crystal; symmetry; system; functional; remark; result
amorphous In-Ga-Zn oxide (In:Ga:Zn = 2:3:1); -; "H atom (of a hydroxyl; nearest O at 0.974 and 2.02 Å; its O has In at 2.20 Å (which has 6 O), In at 2.22 Å (6 O)) at interstitial H (charge +1; as a hydroxyl; nearest metals Ga at 2.6 Å, In at 2.7 Å, In at 2.7 Å, Zn at 3.2 Å and Ga at 3.2 Å)"; LAK on r2SCAN geometries; "such values missed their lab check, which had only other elements; a learned potential made the glass; includes a lasting rearrangement of the glass"; "C_Q(²H) 0.273 MHz; EFG tensor asymmetry 0.06"
SiHCl₃* dissociation to SiHCl₂* + Cl* on the (101̄2) face of Si-terminated TaSi₂ carrying 7.9 CH₃ per nm²; -; surface cell area 1.53 nm²; RPBE//rev-vdW-DF2; "the surface itself rearranges; the layer rearranges into a higher form than its reference, and a lower one may exist; an adsorbed state may be short-lived; the layer has a lower arrangement that the search missed; the barrier may be too high, as the path starts above the reactants' lowest state; the barrier may be too low, as DFT didn't follow the whole path"; reverse activation energy relative to the separately adsorbed products 1.07 eV
hafnon (hafnium silicate); -; F-La pair (FO–LaHf), charge 0, atom: Hf with 7 O at 2.06 to 2.34 Å and 1 F at 2.43 Å, 2.4 Å from the defect; HSE06 ΔSCF on r2SCAN geometries; "such values missed their lab check, which had only other elements; the frozen core may make Hf's shifts 10 to 20% too large"; Hf 4f core-level shift relative to the perfect crystal 0.34 eV
aqueous cleavage of the Si-O bond of Si-OH at a corner of the cube Si8O12, whose other corners bear H (a cluster model of SiO2) by H3PO4; -; plus 3 explicit H2O, etchant conc. 1 M, proceeding associatively; ωB97M-V/C-PCM//B3LYP-D4; "this method missed its lab check; a structure keeps a stray imaginary mode; the vibrations don't confirm a saddle"; TS2 free energy vs. free reactants (3 H transfers, 25 °C) 84.3 kJ mol⁻¹
the reaction Co(acac)2* → Co(CH3C(O)CC(CH3)O)(acac)* + H* on Co/Si-terminated CoSi2(110); -; acac: acetylacetonate; harmonic transition-state theory on r2SCAN+rVV10//rev-vdW-DF2; "the same calculation in rev-vdW-DF2 missed its lab check on barriers; may be bound too weakly, as this method favours another spin"; "log10 of the forward rate coefficient in s⁻¹ at 200 °C 0.4; log10 of the forward rate coefficient in s⁻¹ at 300 °C 2.8; log10 of the forward rate coefficient in s⁻¹ at 400 °C 4.5; common logarithm of the rate constant of the back reaction in s⁻¹ per site, at 300 °C and unit coverages 6.7; log10 of the reaction probability per incident gas molecule at 300 °C 0.0"
Mo replacing Cu at the Σ5 [001](210) symmetrical tilt boundary of fcc Cu; -; 0 K tensile test normal to the grain boundary with no lateral cell relaxation, one Mo atom for every 0.14 nm² of boundary, 30-site bicrystal model measuring 3.6 Å in its narrowest direction with a boundary every 12 Å; r2SCAN; -; largest atomic magnetic moment (at the highest normal stress) 2.8 μB
otherwise pristine InAs(001)-(2×4)β2; -; "reaction AsH2C(CH3)3(g) + Cl* → AsHC(CH3)3* + HCl(g) (exchange with a surface group; the molecule's H atom bonds to the surface group's Cl atom, and the rest of the molecule stays on the surface) at a surface In atom at the trench's edge, H on an adjacent As, 2.96 nm² surface cell"; RPBE//r2SCAN+rVV10; "not checked against measurements; a lower path may exist; the saddle may be that of another motion"; "activation energy from the adsorbed state 1.29 eV; saddle-point energy relative to the separated reactants 1.22 eV; barrier for the back reaction of the adsorbed products 0.01 eV; ΔE‡_overall, largest rise from any state to a subsequent one, desorption step included 1.35 eV"
one adsorbed Cr atom on the bare (101̄0) surface of GaN; -; -; transition-state theory on r2SCAN+rVV10; "this method missed its lab check on barriers; a lower site may have been missed; the adatom is metastable, as it's lower once it enters or rearranges the surface; assumes that the spin changes freely along the path; the prefactor is assumed, and may be tenfold off"; "k_hop per path along the easiest direction (T = 25 °C) 2.8e+06 s⁻¹; k_hop per path along the easiest direction (T = 100 °C) 5.6e+07 s⁻¹; k_hop per path along the easiest direction (T = 250 °C) 1.7e+09 s⁻¹; k_hop per path along the easiest direction (T = 400 °C) 1.2e+10 s⁻¹"
shorted capacitor of polar (Pca21) Hf0.5Zr0.5O2 (001) on Ti-ended TiN(111) and under Pd(111); -; 8 cation planes thick, ordered alloy, rock-salt TiN and fcc Pd strained to fit the film, abrupt single-domain model, polarization counted from cubic fluorite, at the top electrode; LDA on r2SCAN+rVV10 geometries; "the same calculation in r2SCAN+rVV10 missed its lab check; the top electrode is strained by up to 5.4%; includes any change in the interface's bonding"; electron barrier change ΔΦn upon polarization switching (away from the electrode minus toward it) -1.20 eV
a-HfO₂ on a-In₃GaZn₂O₈; -; "In atom (bonded to 4 O at 2.17 to 2.31 Å and 1 Zn at 2.65 Å; 1.9 Å from the defect's centre; 1.4 Å into the amorphous In3GaZn2O8 from the interface) at an O vacancy (charge 0; 0.4 Å into the amorphous HfO2 from the interface) in a stack"; HSE06; one small model of the interface; ground-state In partial charge from intrinsic atomic orbitals 0.40 e
non-crystalline Ga-Zn oxide of metal composition Ga:Zn = 2:1; -; "Ga atom (bonded to 4 O and 1 H; to 5 O without the defect; 1.79 Å from the defect) at an O vacancy holding one H (charge +1; as H on metal; the missing O was bonded to 2 Ga and 2 Zn; nearest metals Zn at 1.9 Å, Ga at 1.9 Å, Zn at 2.4 Å, Ga at 2.4 Å and Zn at 3.4 Å)"; r2SCAN; "such values missed their lab check; a learned potential made the glass"; "C_Q (e²qQ/h) of ⁷¹Ga -20.4 MHz; EFG tensor asymmetry 0.84"
β-Si₃N₄(0001) with 6.0 NH₂/nm² and 6.0 NH/nm²; -; band of the N-H stretch of hydrogen-bonded NH bonded to two Si (one mode per cell) at the reacting site after the step Ru(chd)(CO)3 → Ru(chd)(CO)2* + CO (chd = 1,3-cyclohexadiene), cell area 1.5 nm²; PBEsol; "such values missed their lab check in r2SCAN+rVV10; the product may have lower forms"; harmonic frequency ω 3343 cm-1
diamond cubic Si; Fd-3m; Au on Si's site next to interstitial Mn, net spin 4 μB at charge 0 and 5 μB at charge -1; HSE06; such values missed their lab check; "FWHM at 0 K of the luminescence from electron capture by a centre of charge 0 0.10 eV; PL band width W(0 K) for hole capture by the -1 state 0.10 eV"
bare Ta(110); -; etch step CH3F(g) → CH3 (on 3 Ta) + F (on 3 Ta) (CH3F breaking its C-F bond), 1.23 nm² cell; r2SCAN+rVV10; -; "interatomic F-C distance in the activated complex (bond cleaved by the reaction) 1.74 angstrom; ν_imag of the transition state (lower bound) 859 cm-1"
Zr (zirconium); P6₃/mmc; cleavage along the (101̄0) plane, cut across the 1.87 Å interlayer gap; r2SCAN; "not checked against measurements; r2SCAN probably overstates the clean faces' magnetism"; "ideal work of separation to form two surfaces relaxed with (1×1) periodicity 3.57 J/m2; unrelaxed work of separation (both surfaces combined) 3.62 J/m2; maximum traction under rigid separation 17.6 GPa; crack opening at the maximum of the traction–separation curve 0.8 angstrom; rigid separation energy per cut bond 0.63 eV"
vacancy on the Si site near the SiO₂-on-4H-SiC(11̄00) interface; -; 4-fold C-coordinated site in 4H-SiC, 2.1 Å away from interface 2; HISS; "one site in one model; a metastable level in HSE06; the same calculation in HSE06 missed its lab check"; Fermi level above the 4H-SiC VBM at which charge states -1 and -2 have equal formation energy 3.08 eV
α-alumina; R3̄c; La-O pair (La_Al–Oᵢ), charge +2, spin 1, about C1 symmetry, nucleus: O with 3 Al at 1.85 to 1.95 Å and 1 La at 2.54 Å, 6.03 Å from the atom with the most spin; HSE06; -; p-orbital spin population in the atom's PAW sphere 0.052 electrons
alpha-quartz SiO2; P3221; S on O's site next to Zr on Si's site, charge +3, spin 1/2, about C1 symmetry, nucleus: S with 1 O at 1.58 Å and 1 Si at 2.34 Å, part of the defect and with the most spin; HSE06; the isotropic part lacks core polarization; "smallest-magnitude principal component of A(³³S) -42.0 MHz; ³³S principal hyperfine coupling constant of intermediate magnitude -48.4 MHz; ³³S principal hyperfine coupling constant of largest magnitude 197 MHz"
a-ZnSnO₃; -; reaction Zn-O + H2 → Zn-H + H-O of one molecule with one Zn-O bond, for cleavage of one typical Zn–O bond of length 2.06 Å, Zn center bound to 5 O, departing O bound to 2 Sn and 2 Zn, angles at O of 104°, 109° and 110° to the bond; r2SCAN+rVV10; "a learned potential made the glass; reducing the cations instead may be far more favourable; the attacked bond doesn't fully break; a higher saddle may lie on the way"; ZPE correction to the TS energy (relative to the gas-phase molecule and the empty glass) 0.09 eV
P63mc 4H-SiC with 6.25% V occupancy of the Si sublattice (3.0×10²¹ cm⁻³); -; periodic array of neutral dopants, site beside 4 C (quasi-cubic), at the undoped r2SCAN lattice, no spin-orbit coupling; r2SCAN; not checked against measurements; "calculated lowest majority-spin in-gap impurity band centre, E − E_VBM 1.44 eV; calculated lowest majority-spin in-gap impurity band, lower edge relative to the valence band maximum 1.37 eV; calculated lowest spin-majority gap impurity band, upper edge above the VBM 1.56 eV; occupancy of the lowest majority-spin impurity band in the band gap 89 %; V weight of the lowest majority-spin impurity band in the band gap 84 %; weight on atoms neighboring V of the lowest majority-spin impurity band in the band gap 3 %"
AlH(CH3) adsorbed on Al/Ni-terminated NiAl(110) precovered with 2.4 (Cp) per nm²; -; 1.64 nm² cell; rev-vdW-DF2; the search may have missed a lower arrangement of the layer; "d_min(Al–Ni), adsorbate Al to surface Ni 2.33 angstrom; shortest aluminum-aluminum bond from adsorbate to surface 2.75 angstrom; d_min(H–Ni), adsorbate H to surface Ni 1.55 angstrom; d_Al–C of the adsorbed species 1.97 angstrom; d_C–H of the adsorbed species 1.10 angstrom; d_Al–H of the adsorbed species 1.87 angstrom"
CH₃NH* → CH₂NH* + H* step on Al-terminated D0₂₃-ZrAl₃(110); -; -; optB88-vdW//rev-vdW-DF2; the same calculation in rev-vdW-DF2 missed its lab check; ETS − EIS, with the adsorbed reactant as initial state 2.10 eV
P on Si's site with added H near the interface of HfO2/SiO2 on Si(001); -; d = 2.1 Å into Si, interface 1: upper Si(001)/SiO₂; HISS; "one site in one model; includes a wider rearrangement of the stack; not checked against measurements"; passivation energy relative to H₂ molecules (negative if exothermic) with the Fermi level at Si midgap -0.80 eV
bare Rh(111); -; band of the Rh-C stretch of CH3 bonded to Al and Rh (one mode per cell) at the reacting site after the step AlMe3 → AlMe2* + Me*, 1.0 nm² cell; PBEsol; the product may have lower forms; d_avg of the bonds involved in the stretching mode 2.145 angstrom